Computed values

Formula & Symmetry & lab value & Theory & Formation energy [eV/atom] \\
\hline
antifluorite dicalcium stannide & - & - & r²SCAN+rVV10 & -0.76 \\
PdTa$_{4}$ & Fmmm & - & r2SCAN & -0.12 \\
ZnRu$_{2}$U & P4/mmm & - & PBEsol & -0.31 \\
V$_{8}$ZrIn$_{7}$O$_{32}$ & C2/m & - & PBEsol & -2.18 \\
antimony oxysulfide & P$\bar{1}$ & - & HSE06+D3 & -0.64 \\
AuLa$_{8}$Ba$_{3}$F$_{32}$ & Cm & - & PBEsol & -3.83 \\
YNaSe$_{2}$ & R$\bar{3}$m & - & r²SCAN+rVV10 & -2.00 \\
Cd24Be7SnSe32 & P-43m & - & r²SCAN+rVV10 & -0.72 \\
PtMgSr & Pnma & - & r2SCAN & -0.79 \\
Mg4Ag5Cd & P4/mmm & - & r2SCAN & -0.19 \\
Sn$_{7}$CoZn$_{8}$Cu$_{16}$Se$_{24}$S$_{8}$ & P1 & - & r2SCAN & -0.48 \\
Pt$_{7}$Li & Fm$\bar{3}$m & - & LDA & -0.26 \\
RuIn$_{36}$Te$_{18}$Se$_{17}$ & P3m1 & - & r²SCAN+rVV10 & -0.47 \\
TaInMg$_{2}$O$_{6}$ & R3 & - & r2SCAN & -2.77 \\
Ni$_{6}$ScGe$_{4}$ & R$\bar{3}$m & - & r2SCAN & -0.36 \\
CdAg$_{2}$SiTeS$_{3}$ & Cm & - & r²SCAN+rVV10 & -0.44 \\
cubic zinc sulfide & - & formation enthalpy = -205.98 kJ/mol (sphalerite, 298.15 K) & r²SCANh & -1.03 \\
AlZn$_{2}$Pt & P6$_{3}$/mmc & - & r2SCAN & -0.58 \\
HgP & R$\bar{3}$m & - & rev-vdW-DF2 & 0.01 \\
Al$_{2}$Cu$_{4}$La & I4/mmm & - & r2SCAN & -0.32 \\
Ca3Al2P4 & C2/c & - & HSE06 & -1.13 \\
InTe & I4/mcm & formation enthalpy = -17.2 kcal/mol (298 K) & HSEsol & -0.35 \\
cubic barium stannate & Pm$\bar{3}$m & - & r2SCAN & -2.46 \\
Al$_{9}$Ni$_{2}$Ba & P6/mmm & - & r2SCAN & -0.40 \\
CaAuBi & F-43m & - & r2SCAN & -0.81 \\
Pt$_{2}$As$_{2}$N & P$\bar{3}$m1 & - & r2SCAN & 0.03 \\
Hf3Te2 & P-3m1 & - & optB86b-vdW & -0.23 \\
Li3As & P63/mmc & formation enthalpy = -340 kJ/mol & PBEsol & -0.71 \\
Na$_{2}$AsS$_{3}$ & P2$_{1}$/c & - & HSE06 & -0.74 \\
SnZrSrBaO$_{6}$ & F$\bar{4}$3m & - & r2SCAN & -3.04 \\
Ag8In8NTe15 & C2 & - & r2SCAN & -0.28 \\
Zn$_{3}$HgO$_{4}$ & Pm & - & r2SCAN & -1.25 \\